With HSE06 hybrid DFT, we obtain for Ba₂H₅Ir in P4/nmm a calculated band gap of 0.79 eV.
With HSE06 hybrid DFT, we obtain for I₅PdRb₂ in P4/mmm a calculated band gap of 0.12 eV.
Calculations on GeIr₂Sr in R3̄m with r2SCAN meta-GGA yield a calculated band gap of 0.00 eV.
Calculations on H₂MnPd in P4/mmm with r2SCAN meta-GGA yield a calculated band gap of 0.00 eV.